TASK on r²SCAN+rVV10 geometries gives a polar o-phase (Pca21) Hf0.5Zr0.5O2 (111) layer between two grounded Ir (111) contacts (6 cation planes thick, ordered alloy, fcc Ir strained to fit the film, abrupt single-domain model, polarization counted from cubic fluorite, with 1/2 O added for each outermost cation at its top interface, polarized toward the top interface) (remark: the same calculation in HSE06 missed its lab check) a Schottky barrier for electrons Φ_Bn (P away from the contact) of 2.64 eV, a Schottky barrier for electrons Φ_Bn (P toward the contact) of 3.14 eV, a p-type SBH (polarization away from the interface) of 2.70 eV and a hole barrier height for polarization directed toward the interface of 2.20 eV.
r²SCAN on r²SCAN+rVV10 geometries predicts that an F atom (bonded to Ge of the surface) of reacted NF3 (split into F2N (on Ge) and F (on Ge)) on Ge(100)-(2×1), with one H on each dimer atom (coverage 0.78 per nm²) (remark: other products may be lower) has a ground-state Bader charge of F of -0.74 e, a Q_Bader of F (final state, incl. core-hole charge) of -0.02 e and an extra electrons in the adsorbate's Bader volumes with the core hole relative to the ground state (overestimate of charge transfer) of 0.26.
r2SCAN meta-GGA predicts that S-for-Si substitution at the CSL interface of tetragonal WSi2(110) and TiN(111) (Ti-terminated) (1 solute per 0.71 nm², 4:9 surface unit cell match, twist angle 0.2°, TiN strain 1.2% and 0.4%) (remark: not checked against measurements; an idealized interface, with no sites tried inside the TiN; the conductor would break within itself first) has an E_FS^seg, bulk WSi2 substitutional site to WSi2 fracture surface (negative if bound) of -3.10 eV.
PBEsol ΔSCF on r²SCAN+rVV10 geometries predicts that a surface Ga atom (bonded to 3 O, and to Cl of the adsorbate; 0.2 Å below the adsorbate-free surface's top heavy atom) beside reacted AlMe2Cl (split into CH3AlCl (on Ga and O) and CH3 (on Ga)) on bare β-Ga2O3 (010) surface (coverage 0.73 × 10¹⁴ cm⁻²) (remark: its lab check passed, but had no case like this; the surface is metastable, as it has a lower form; other products may be lower) has a binding energy offset of the gallium 2p3/2 photoemission peak from the substrate's own peak of 0.17 eV.
ωB97X-D3(BJ) predicts that the gas-phase ligand exchange ReF6 + SiH(CH3)3 → ReHF5 + SiF(CH3)3 has a distance between the Re and F atoms of the reacting bond in the first reactant of 1.82 Å, a Mayer bond order of the first reactant's reacting rhenium–fluorine bond of 1.07, a Re Hirshfeld charge (first reactant) of 0.92 e, a length of the silicon–hydrogen bond that reacts in the second reactant of 1.49 Å, a Mayer bond order in reactant 2 of the Si–H bond involved in the reaction of 0.94 and a charge on the silicon centre in the second reactant by Hirshfeld partitioning of 0.36 e.
r²SCAN+rVV10//rev-vdW-DF2 gives the reaction Al(CH3)Cl* → AlCl* + CH3* on Al/Ru-terminated RuAl(110) (remark: this method puts whole depositions too far uphill; the slab's lower magnetic state isn't used) a Δ_rE for separately adsorbed species of -0.15 eV.
LC-ωPBE-D3(BJ)/SMD//B3LYP-D4 gives aqueous Si-N bond scission in Si(OH)3-NHSi(OH)3 (a cluster representing silicon nitride) by H3PO4 in the presence of H3O⁺ (3 more waters included explicitly, 1 mol dm⁻³ etchant with its components already associated, proceeds associatively) (remark: this method missed its lab check) a reactant-complex free energy at 25 °C, referenced to the free reactants of 15.6 kJ/mol, a Gibbs free energy of the first transition state (Si-O bond formation) relative to the separated reactants at 25 °C of 50.7 kJ/mol, a G_rel of the intermediate (adduct, 25 °C, separated reactants as reference) of 0.8 kJ/mol, a ΔG of TS2 vs. separated reactants (Si–N cleavage, 25 °C) of 21.3 kJ/mol and a Gibbs energy ΔG of the post-reactive complex relative to the reactants at infinite separation (25 °C) of -53.6 kJ/mol.
ωB97X-D3(BJ) gives the gas-phase silylation Ru(C2H5)Cp(CO)2 + SiH2Cl2 → Ru(SiHCl2)Cp(CO)2 + C2H6 an entropy of the singlet transition state relative to the separated reactants at 298 K and 1 bar of -190.5 J/(mol K) and a ZPE correction to the singlet barrier height measured from the isolated reactants of 1.2 kJ/mol.